Computed values

Compound & System & Theory & Remark & Result \\
\hline
B-substituted wurtzite Al$_{0.67}$Sc$_{0.33}$N (12.5% cation-site substitution) & zero pressure, one Al$_{26}$Sc$_{16}$B$_{6}$N$_{48}$ SQS & DFT-r2SCAN & - & v$_{L}$ along c at constant D 8.09 km s⁻¹ \\
CHC adsorbed on Ru(0001) precovered with 3.9 O per nm² & 1.02 nm² cell & rev-vdW-DF2 & - & shortest C-Ru distance (adsorbate C, surface Ru) 1.96 angstrom; C–C bond length in the adsorbate 1.38 angstrom; C–H bond distance in the adsorbate 1.09 angstrom \\
gaseous TiCl2(NH3) & name: amminedichlorotitanium & PBE0-D3(BJ)//ωB97X-D3(BJ) & not checked against measurements & IP_vert 7.13 eV; adiabatic ionization energy (AIE) 6.79 eV; vertical electron affinity EA_v 0.39 eV \\
the gas-phase ligand exchange MoO2Cl2 + SiH3N(CH3)2 → MoO2(N(CH3)2)Cl + SiH3Cl & - & r²SCAN-D4//ωB97X-D3(BJ) & not checked against measurements & enthalpy barrier at 298 K with respect to the free reactants on the singlet potential energy surface 16.7 kJ/mol \\